DFT results

According to DFT (r2SCAN), Bi replacing W (BiW) in hexagonal Nb4WC2N3 (P-6m2, no. 187) (1/4 substitution) has a N(E) within ~0.4 eV of EF of 0.407 states/eV per atom.
At the DFT (r2SCAN) level, a neutral N vacancy (VN) (next to 2 Ti and 4 Zr) in orthorhombic ordered Zr0.75Ti0.25N (Cmmm, no. 65) (32-site supercell) shows a N(E) within ~0.4 eV of EF of 0.360 states/eV per atom.
At the HISS level, As substituting for Ge in Au3Cu2Ge (P4/mmm) (1 in 4) (remark: doubtful: it relaxed to a cell whose proportions differ from the given one's by over 8%) shows a N(E) within ~0.4 eV of EF of 0.246 states/eV per atom.
At the DFT (PBEsol) level, δ-Pd2Al3 shows a N(E) within ~0.4 eV of EF of 0.238 states/eV per atom.
At the HSE12 level, orthorhombic TiNbSi (Ima2, no. 46) shows a N(E) within ~0.4 eV of EF of 0.418 states/eV per atom.
At the optB86b-vdW level, a neutral P vacancy (VP) (4-fold site) in tetragonal Ca2ScPt7P3 (I-4m2, no. 119) (26-site supercell) shows a N(E) within ~0.4 eV of EF of 0.404 states/eV per atom.
According to r2SCAN+rVV10, a neutral Si vacancy (VSi) (site 4 of 7) in monoclinic PdNi7GeSi7 (Pm, no. 6) (32-site supercell) has a N(E) within ~0.4 eV of EF of 0.289 states/eV per atom.
According to HISS, trigonal platinum ditelluride (PtTe2) (P-3m1, no. 164) has a N(E) within ~0.4 eV of EF of 0.250 states/eV per atom.
At the DFT (PBEsol) level, monoclinic VWBC (Pm, no. 6) shows a N(E) within ~0.4 eV of EF of 0.497 states/eV per atom.
At the DFT (r2SCAN) level, tetragonal MoPt2Ag (P4/mmm, no. 123) shows a N(E) within ~0.4 eV of EF of 0.564 states/eV per atom.
According to DFT (r2SCAN), monoclinic Hf2Nb4C3 (C2/m, no. 12) has a N(E) within ~0.4 eV of EF of 0.391 states/eV per atom, an arithmetic mean of the Voigt and Reuss shear moduli of 111.0 GPa, a Hill-averaged Young's modulus of 281.3 GPa, a highest phonon frequency at q = 0 for the cell used in the calculation of 660.9 cm⁻¹, a ΔE_mix vs. P-3m1 Nb2C and P-3m1 Hf2C of -3.328 meV/atom and a ν (Hill average) of 0.268.
According to DFT (PBEsol), a neutral In vacancy (VIn) in orthorhombic InBPAs (Pmm2, no. 25) (32-site supercell) has a N(E) within ~0.4 eV of EF of 0.182 states/eV per atom.
According to r2SCAN+rVV10, Pd substituting for Ni (next to 8 Cu and 2 Ni) in YNi3Cu9 (P-1) (1 in 6) has a N(E) within ~0.4 eV of EF of 0.478 states/eV per atom.
At the optB88-vdW level, cubic Y2IrRh (Fm-3m, no. 225) shows a N(E) within ~0.4 eV of EF of 0.419 states/eV per atom.
According to OFR2, a neutral Al vacancy in NiAl6 (R-3) (63-atom cell) has a N(E) within ~0.4 eV of EF of 0.383 states/eV per atom.
According to OFR2, a neutral Ca vacancy (VCa) (next to 6 Sn) in hexagonal CaGaSn (P63/mmc, no. 194) (36-site supercell) has a N(E) within ~0.4 eV of EF of 0.168 states/eV per atom.